Calculated properties

AlCu7Ag8 (P3m1, no. 156) by PET-OMat-S (machine-learned potential) => bulk modulus 104 GPa
CdHgTe2 (P3m1) by PET-OMAD-S (machine-learned potential) => bulk modulus 39 GPa